LDA gives GaSF (P3m1) (1 GPa) a hole mass (harmonic mean over directions) of 1.565 m_e.
TASK gives Sn2HfS5Se (Cm) (remark: doubtful) a hole mass (harmonic mean over directions) of 0.478 m_e.
r2SCAN predicts that Zr3Si5C8 (P3m1) (remark: doubtful: the gap is so narrow that the bands may be inverted) has a hole mass (harmonic mean over directions) of 0.194 m_e.
r2SCAN+D3(BJ) predicts that Ge2H7N3O2 (P-1) (remark: doubtful) has a hole mass (harmonic mean over directions) of 3.068 m_e.
r2SCAN predicts that Na3TaSe4 (I-42m) (remark: doubtful: two programs disagree under PBEsol) has a hole mass (harmonic mean over directions) of 1.808 m_e.
LDA predicts that C7H8S (P21) (4 GPa) has a hole mass (harmonic mean over directions) of 9.165 m_e.
LDA gives CuHS (Aem2) a hole mass (harmonic mean over directions) of 0.524 m_e.
vdW-DF-cx gives Sc2SnTe4 (I-4m2) (remark: doubtful: the gap is so narrow that the bands may be inverted) a hole mass (harmonic mean over directions) of 0.442 m_e.
LDA predicts that Mo2O2ICl7 (P1) (0.5 GPa) (remark: doubtful) has a hole mass (harmonic mean over directions) of 2.246 m_e.
PBEsol gives CsSrCO3F (P-6m2) (-2% biaxial strain in the (11-20) plane) (remark: doubtful) a hole mass (harmonic mean over directions) of 2.002 m_e.
MS-PBEl predicts that HfO2 (Pbcn) (+0.75% uniaxial strain along [001]) has a hole mass (harmonic mean over directions) of 3.264 m_e, an energy relative to the unstrained cell of 0.429 meV/atom and a uniaxial stress, positive in tension of 1.692 GPa.
PBEsol predicts that BiO2 (bismuth tetroxide) (C2/c) ((100) biaxial strain, ε = -1.5%) has a hole mass (harmonic mean over directions) of 1.880 m_e, an energy relative to the unstrained cell of 3.846 meV/atom and a mean in-plane stress, positive in tension of -2.620 GPa.